hybrid DFT (HSE06) predicts that Pb3S2Te in C2/m (C2/m-ordered) has an E − E(C2/c ordering) of -8.553 meV/atom.
PBE0 predicts that antifluorite lithium sulphide has a theoretical lowest direct bandgap of 6.157 eV.
DFT-PBEsol predicts that AuRhSe2 in P63/mmc (+2.25% shear strain between [0001] and [11-20]) has a strain energy of 0.411 meV/atom and a σ_shear of 0.272 GPa.
HSE06+D3 predicts that SbSeCl in P6_3mc has a theoretical electronic band gap of 1.58 eV.
DFT-PBEsol gives CuIn3 in P6_3/mmc a density of states N(E) averaged over approximately EF ± 0.2 eV of 0.380 states/eV per atom and an energy relative to the P3m1 phase of 61.33 meV/atom.
TM gives Co2NiIn3 in P4/mmm a density of states N(E) averaged over approximately EF ± 0.2 eV of 0.490 states/eV per atom, a spin polarisation in the vicinity of the Fermi level of 2.36 % and a max. atomic spin moment ms of 0.790 μ_B.
When unstrained Si (phase not stated) is measured, the smallest direct gap is 3.4 eV (4 K). DFT (LDA) predicts that hexagonal diamond silicon in P6_3/mmc (+1.5% shear, axes [11-20] and [0001]) has a theoretical lowest direct bandgap of 0.992 eV.
DFT-PBEsol predicts that K2Pd in P6/mmm has a density of states N(E) averaged over approximately EF ± 0.2 eV of 0.315 states/eV per atom, an average Fermi velocity of 6.998 10⁵ m/s, a VRH shear modulus G of 3.79 GPa, a Young's modulus E in the Hill approximation of 10.61 GPa, an elastic stiffness coefficient c11 of 27.85 GPa and an elastic stiffness coefficient c12 of 23.76 GPa.
N12 predicts that In4Al2NAs5 in P3m1 has a ΔHf of -0.10 eV/atom.
DFT (r2SCAN) predicts that MoSi3C4 in Pmm2 (Pm order) has a density of states N(E) averaged over approximately EF ± 0.4 eV of 0.275 states/eV per atom and an E − E(Pmm2 ordering) of -0.001 meV/atom.
r2SCAN+rVV10 predicts that VCo3 in P63/mmc (-2% biaxial strain in the (10-10) plane) has a density of states N(E) averaged over approximately EF ± 0.4 eV of 0.776 states/eV per atom, a strain energy of 16.04 meV/atom and a mean biaxial stress (tension positive) of -12.79 GPa.
DFT-PBEsol gives CsLiOsO4 in I-4 (remark: doubtful) a hole eff. mass (directional harmonic avg.) of 8.264 m₀.